[r²SCAN+rVV10] hydrogenated amorphous carbon with 36 atomic percent hydrogen (simulated as C96H54), reaction C=C + HBr → C(Br)-CH of one molecule with one C=C bond, at one 1.34 Å bond picked as typical, with the attacked C bonded to 1 H and 2 C, and the double bond's other C to 3 C at angles of 113° and 127° to the bond (remark: this method missed its lab check on reaction energies; the glass is a bond-switching model): reaction free energy ΔG (T = 25 °C, p = 1 bar for each gas) = 1.19 eV, reaction free energy ΔG (T = 400 °C, p = 1 bar for each gas) = 1.84 eV, reaction free energy ΔG (T = 900 °C, p = 1 bar for each gas) = 2.69 eV
[r²SCAN+rVV10] amorphous La2Si2O7 network, reaction La-O + NH3 → La-NH2 + H-O of one molecule with one La-O bond, at one 2.43 Å bond picked as typical, with the attacked La bonded to 8 O, and the leaving O to 1 Si and 2 La at angles of 108° and 157° to the bond (remark: this method missed its lab check on reaction energies; a learned potential made the glass; other bonds change too; the search is unsure in glasses with a metal; includes a lasting rearrangement of the glass): reaction free energy ΔG (T = 25 °C, p = 1 bar for each gas) = 1.51 eV, reaction free energy ΔG (T = 400 °C, p = 1 bar for each gas) = 2.17 eV, reaction free energy ΔG (T = 900 °C, p = 1 bar for each gas) = 3.00 eV
[r²SCAN+rVV10] BPSG oxide with atomic ratios B/Si = 3/14 and P/Si = 2/14 (simulation cell Si28B6P4O75), reaction P-O + HCl → P-Cl + H-O of one molecule with one P-O bond, at one 1.56 Å bond picked as typical, with the attacked P bonded to 4 O, and the leaving O to 1 P and 1 Si at an angle of 147° to the bond (remark: this method missed its lab check on reaction energies; the glass is a bond-switching model): reaction free energy ΔG (T = 25 °C, p = 1 bar for each gas) = 0.98 eV, reaction free energy ΔG (T = 400 °C, p = 1 bar for each gas) = 1.56 eV, reaction free energy ΔG (T = 900 °C, p = 1 bar for each gas) = 2.28 eV
[r²SCAN+rVV10] amorphous GeS2, reaction S-S + NH3 → S-NH2 + H-S of one molecule with one S-S bond, at one 2.06 Å bond picked as typical, with the attacked S bonded to 2 S, and the leaving S to 1 S and 1 Ge at an angle of 96° to the bond (remark: this method missed its lab check on reaction energies; a learned potential made the glass): reaction free energy ΔG (T = 25 °C, p = 1 bar for each gas) = 0.64 eV, reaction free energy ΔG (T = 400 °C, p = 1 bar for each gas) = 1.21 eV, reaction free energy ΔG (T = 900 °C, p = 1 bar for each gas) = 1.93 eV
[r²SCAN+rVV10] amorphous Na2Si2O5 network, reaction Na-O + HF → Na-F + H-O of one molecule with one Na-O bond, at one 2.2 Å bond picked for a low transition state and for a low product, with the attacked Na bonded to 3 O, and the leaving O to 1 Si and 2 Na at angles of 87° and 145° to the bond (remark: this method missed its lab check on reaction energies; a learned potential made the glass; other bonds change too; the search is unsure in glasses with a metal; the molecule falls apart with no barrier): reaction free energy ΔG (T = 25 °C, p = 1 bar for each gas) = -1.59 eV, reaction free energy ΔG (T = 400 °C, p = 1 bar for each gas) = -1.09 eV, reaction free energy ΔG (T = 900 °C, p = 1 bar for each gas) = -0.45 eV
[r²SCAN+rVV10] amorphous Nb2O5 network, reaction Nb-O + HBr → Nb-Br + H-O of one molecule with one Nb-O bond, at one 3.39 Å bond picked for a low transition state, with the attacked Nb bonded to 5 O, and the leaving O to 2 Nb at angles of 113° and 134° to the bond (remark: this method missed its lab check on reaction energies; a learned potential made the glass; other bonds change too; the search is unsure in glasses with a metal; the molecule falls apart with no barrier; the attacked bond doesn't fully break; counted from a lower form of the glass): reaction free energy ΔG (T = 25 °C, p = 1 bar for each gas) = -0.39 eV, reaction free energy ΔG (T = 400 °C, p = 1 bar for each gas) = 0.19 eV, reaction free energy ΔG (T = 900 °C, p = 1 bar for each gas) = 0.94 eV
[r²SCAN+rVV10] amorphous Si4O5N2 network, reaction Si-N + HCl → Si-Cl + H-N of one molecule with one Si-N bond, at one 1.71 Å bond picked as typical, with the attacked Si bonded to 1 O and 3 N, and the leaving N to 3 Si at angles of 113° and 119° to the bond (remark: this method missed its lab check on reaction energies; a learned potential made the glass; the attacked bond doesn't fully break): reaction free energy ΔG (T = 25 °C, p = 1 bar for each gas) = 1.74 eV, reaction free energy ΔG (T = 400 °C, p = 1 bar for each gas) = 2.34 eV, reaction free energy ΔG (T = 900 °C, p = 1 bar for each gas) = 3.12 eV
[r²SCAN+rVV10] amorphous As2Se3 network, reaction Se-Se + H2 → Se-H + H-Se of one molecule with one Se-Se bond, at one 2.37 Å bond picked for a low product, with the attacked Se bonded to 1 Se and 1 As, and the leaving Se to 1 Se and 1 As at an angle of 97° to the bond (remark: this method missed its lab check on reaction energies; a learned potential made the glass): reaction free energy ΔG (T = 25 °C, p = 1 bar for each gas) = 0.37 eV, reaction free energy ΔG (T = 400 °C, p = 1 bar for each gas) = 0.75 eV, reaction free energy ΔG (T = 900 °C, p = 1 bar for each gas) = 1.24 eV
[r²SCAN+rVV10] amorphous Si2N2O, reaction Si-N + H2S → Si-SH + H-N of one molecule with one Si-N bond, at one 1.87 Å bond picked for a low transition state and for a low product, with the attacked Si bonded to 1 O and 3 N, and the leaving N to 3 Si at angles of 89° and 153° to the bond (remark: this method missed its lab check on reaction energies; a learned potential made the glass): reaction free energy ΔG (T = 25 °C, p = 1 bar for each gas) = -0.06 eV, reaction free energy ΔG (T = 400 °C, p = 1 bar for each gas) = 0.62 eV, reaction free energy ΔG (T = 900 °C, p = 1 bar for each gas) = 1.48 eV
[r²SCAN+rVV10] amorphous SrTiO3, reaction Ti-O + H2 → Ti-H + H-O of one molecule with one Ti-O bond, at one 1.8 Å bond picked as typical, with the attacked Ti bonded to 4 O, and the leaving O to 1 Ti and 4 Sr at angles of 83°, 86°, 106° and 120° to the bond (remark: this method missed its lab check on reaction energies; a learned potential made the glass; other bonds change too; the search is unsure in glasses with a metal; reducing the cations instead may be far more favourable; the attacked bond doesn't fully break): reaction free energy ΔG (T = 25 °C, p = 1 bar for each gas) = 1.90 eV, reaction free energy ΔG (T = 400 °C, p = 1 bar for each gas) = 2.40 eV, reaction free energy ΔG (T = 900 °C, p = 1 bar for each gas) = 3.07 eV
[r²SCAN+rVV10] amorphous ZnSnO3 network, reaction Sn-O + H2 → Sn-H + H-O of one molecule with one Sn-O bond, at one 2.09 Å bond picked as typical, with the attacked Sn bonded to 6 O, and the leaving O to 2 Sn and 1 Zn at angles of 98° and 108° to the bond (remark: this method missed its lab check on reaction energies; a learned potential made the glass; other bonds change too; the search is unsure in glasses with a metal; reducing the cations instead may be far more favourable): reaction free energy ΔG (T = 25 °C, p = 1 bar for each gas) = 2.23 eV, reaction free energy ΔG (T = 400 °C, p = 1 bar for each gas) = 2.72 eV, reaction free energy ΔG (T = 900 °C, p = 1 bar for each gas) = 3.39 eV
[r²SCAN+rVV10] organosilicate glass (SiCOH) with one methyl group to three Si (modelled as Si30C10O55H30), reaction Si-O + CH3OH → Si-OCH3 + H-O of one molecule with one Si-O bond, at one 1.64 Å bond picked as typical, with the attacked Si bonded to 3 O and 1 C, and the leaving O to 2 Si at an angle of 132° to the bond (remark: this method missed its lab check on reaction energies; the glass is a bond-switching model): reaction free energy ΔG (T = 25 °C, p = 1 bar for each gas) = 0.76 eV, reaction free energy ΔG (T = 400 °C, p = 1 bar for each gas) = 1.40 eV, reaction free energy ΔG (T = 900 °C, p = 1 bar for each gas) = 2.19 eV
[r²SCAN+rVV10] amorphous GeSe network, reaction Ge-Se + HCl → Ge-Cl + H-Se of one molecule with one Ge-Se bond, at one 2.4 Å bond picked as typical, with the attacked Ge bonded to 4 Se, and the leaving Se to 2 Ge at an angle of 98° to the bond (remark: this method missed its lab check on reaction energies; a learned potential made the glass): reaction free energy ΔG (T = 25 °C, p = 1 bar for each gas) = 1.29 eV, reaction free energy ΔG (T = 400 °C, p = 1 bar for each gas) = 1.84 eV, reaction free energy ΔG (T = 900 °C, p = 1 bar for each gas) = 2.54 eV
[r²SCAN+rVV10] amorphous MgSiO3, reaction Si-O + HBr → Si-Br + H-O of one molecule with one Si-O bond, at one 1.64 Å bond picked for a low transition state, with the attacked Si bonded to 4 O, and the leaving O to 2 Si and 1 Mg at angles of 124° and 130° to the bond (remark: this method missed its lab check on reaction energies; a learned potential made the glass; other bonds change too; the search is unsure in glasses with a metal): reaction free energy ΔG (T = 25 °C, p = 1 bar for each gas) = 2.42 eV, reaction free energy ΔG (T = 400 °C, p = 1 bar for each gas) = 3.03 eV, reaction free energy ΔG (T = 900 °C, p = 1 bar for each gas) = 3.81 eV
[r²SCAN+rVV10] amorphous Zr2Al2O7, reaction Zr-O + NH3 → Zr-NH2 + H-O of one molecule with one Zr-O bond, at one 2.02 Å bond picked as typical, with the attacked Zr bonded to 7 O, and the leaving O to 1 Al and 2 Zr at angles of 106° and 121° to the bond (remark: this method missed its lab check on reaction energies; a learned potential made the glass; other bonds change too; the search is unsure in glasses with a metal; the attacked bond doesn't fully break; includes a lasting rearrangement of the glass): reaction free energy ΔG (T = 25 °C, p = 1 bar for each gas) = 2.61 eV, reaction free energy ΔG (T = 400 °C, p = 1 bar for each gas) = 3.29 eV, reaction free energy ΔG (T = 900 °C, p = 1 bar for each gas) = 4.16 eV
[r²SCAN+rVV10] densified amorphous SiO2, reaction Si-O + NH3 → Si-NH2 + H-O of one molecule with one Si-O bond, at one 1.62 Å bond picked as typical, with the attacked Si bonded to 4 O, and the leaving O to 2 Si at an angle of 137° to the bond (remark: this method missed its lab check on reaction energies; the glass is a bond-switching model; other bonds change too; the attacked bond doesn't fully break): reaction free energy ΔG (T = 25 °C, p = 1 bar for each gas) = 2.03 eV, reaction free energy ΔG (T = 400 °C, p = 1 bar for each gas) = 2.67 eV, reaction free energy ΔG (T = 900 °C, p = 1 bar for each gas) = 3.48 eV